First-principles data

Formula	Space group	Case	Theory	Remark	Result
α-Mg3Bi2	-	silver-for-magnesium substitution (Ag_Mg) (6-fold site), site fraction 1/18	PET-MAD-S 1.6 (machine-learned potential)	-	energy of substitution 1.3 eV
RhNi5Al6	P4/mmm	Si substituting for Al (site 1 of 3), 16.7% Si	DFT (PBEsol)	-	density of states N(E) averaged over approximately E_F ± 0.4 eV 0.355 states/eV per atom
Mg2Zn	-	slab cut parallel to the (001) plane, ~10 Å thick ({0001} of the parent hexagonal lattice), outermost Mg replaced by Ag	DFT (LDA)	-	work function φ 4.7 eV
monoclinic PtPdGeSi	Pm, No. 6	neutral silicon-site vacancy (V_Si) (next to 2 Pd and 4 Pt), cell size N_atoms = 32	DFT (LDA)	-	density of states N(E) averaged over approximately E_F ± 0.4 eV 0.257 states/eV per atom
orthorhombic Be6ZnCdO8	Imm2, No. 44	-	PBE+D3	doubtful: it includes the strain energy of another functional's geometry	mixing enthalpy with respect to Amm2 Be3ZnO4 and Amm2 Be3CdO4 15.99 meV per atom
trigonal TaWS3Se	P3m1, No. 156	-	r²SCAN+D3(BJ)	doubtful	density of states N(E) averaged over approximately E_F ± 0.4 eV 0.333 states/eV per atom
hexagonal Mn3Sn	P63/mmc, No. 194	(0001)-oriented surface, slab thickness = 8.5 Å	DFT (PBEsol)	-	work function φ 4.5 eV
SnGeSe2	Pmc21	sheet, 1 layer	DFT (LDA)	-	cleavage energy E_cl 0.5 J/m2
Mg2SiSe6S	R3	sheet, 2 layers	PBE+D3(BJ)	doubtful: the gap is so narrow that the bands may be crossed or inverted	calculated E_g (direct) 0.165 eV
Rh3Pb2S2	R-3m	-	DFT (LDA)	-	density of states N(E) averaged over approximately E_F ± 0.4 eV 0.514 states/eV per atom
MnFe3	Cmmm	(010) surface, 5.9 Å film	DFT (PBEsol)	doubtful	work function φ 5.0 eV
trigonal W3MoS2Se6	P3m1, No. 156	arsenic-for-sulfur substitution (As_S) (next to 3 Mo), site fraction 1/6	PET-OMat-S+D3(BJ) (machine-learned potential)	-	energy of substitution 1.6 eV
monoclinic Cs2Y2Hg2Se3S3	Cm, No. 8	-	DFT (PBEsol)	-	cell volume per atom 29 Å³/atom
BaSrCa8	P4/m	-	DFT (PBEsol)	-	lattice parameter along the a axis 8.772 Å; unit-cell parameter c 5.621 Å
rhombohedral SnSi7	R3m, No. 160	bismuth-for-tin substitution (Bi_Sn), site fraction 1/4	DFT (PBE)	-	lattice parameter along the a axis 3.977 Å; unit-cell parameter c 39.00 Å; doped-site bond distance d_avg, averaged over the 4 nearest neighbours 2.656 Å; relative change in volume per atom 0.257 %
AlBNP	Cm	(010) surface, 7.7 Å film	PET-OMat-S (machine-learned potential)	-	surface formation energy 0.7 J/m2
hexagonal Y3FeCu	P63/m, No. 176	-	MACE-MPA-0 (machine-learned potential)	-	Debye temperature from elastic constants 213.9 K
LaGa2	P6/mmm	(11-20) surface, 10.7 Å film	DFT (LDA)	doubtful: it includes the strain energy of another functional's geometry	surface formation energy 1.5 J/m2
rhombohedral CdZn4S3Te2	R3m, No. 160	(11-20)-oriented surface, slab thickness = 4.1 Å	PET-MAD-S 1.6 (machine-learned potential)	-	surface formation energy 0.3 J/m2
trigonal BaGa4Sn	P3m1, No. 156	(11-20)-oriented surface, slab thickness = 7.1 Å	DFT (r2SCAN)	doubtful	work function φ 3.2 eV
trigonal Ge2Si	P3m1, No. 156	-	DFT (PBE)	-	lattice parameter along the a axis 3.987 Å; unit-cell parameter c 19.75 Å
monoclinic Al2In2BP5	Cm, No. 8	(0 1 0)-oriented surface, slab thickness = 3.8 Å	DFT (LDA)	-	EA 4.1 eV
trigonal In6Sb2AsP3	P31m, No. 157	-	DFT (PBE)	-	polycrystalline P-wave velocity 3.959 km/s; transverse wave speed c_T in a polycrystalline solid 2.171 km/s; Debye temperature from elastic constants 231.6 K
tetragonal ScAlN2	P4/mmm, No. 123	(1 1 0)-oriented surface, slab thickness = 6.5 Å	DFT (PBE)	-	surface formation energy 1.0 J/m2
chalcopyrite CdSnAs2	-	-	DFT (LDA)	-	cell volume per atom 27 Å³/atom
tetragonal B2AsN	P-4m2, No. 115	-	GFN1-xTB (tight binding)	-	Debye temperature from elastic constants 916.0 K
rhombohedral SnGe3Si2N8	R3m, No. 160	aluminum-for-silicon substitution (Al_Si) (6-fold site), site fraction 1/4	DFT (PBE)	doubtful: a missing or small moment may come from starting with too little spin, or none	calculated largest energy gap near the Fermi level 2.147 eV
MgIn	-	slab cut parallel to the (110) plane, thickness ≈ 9 Å, indexed as {100} in the underlying cubic cell, Cd substituted for the outermost In	DFT (PBE)	-	calculated band gap E_g 0.0 eV
SrPbTi2O6	Amm2	neutral O vacancy (site 2 of 4), 30-atom cell, from the pure elements	optB86b-vdW	doubtful: it includes the strain energy of another functional's geometry	formation energy 5.2 eV
rhombohedral ScInO3	R-3, No. 148	(0001)-oriented surface, slab thickness = 14.2 Å	DFT (PBEsol)	-	IP 6.2 eV
tetragonal Mg2SnSiN4	I-4, No. 82	sulfur-for-nitrogen substitution (S_N), site fraction 1/20	DFT (PBE)	-	energy of substitution 1.7 eV
trigonal In3GaAs2Sb2	P3m1, No. 156	-	DFT (PBE)	doubtful: the cell and its end members may not have kept one structure	mixing enthalpy with respect to P3m1 Ga2AsSb and P3m1 In2AsSb -2.398 meV per atom